DD-PBE0 on HSE06 geometries run on monoclinic ZrO2 (P21/c), Sr on Zr's site next to Ta on Zr's site, charge 0, spin 1/2, about C1 symmetry, nucleus: Zr with 7 O at 2.04 to 2.24 Å, 3.13 Å from the atom with the most spin (remark: this charge is never the stable one; the isotropic part lacks core polarization) finished: Zr-91 spin-dipolar hyperfine constant A_dip (A∥ = A_iso + 2A_dip) = 0.16 MHz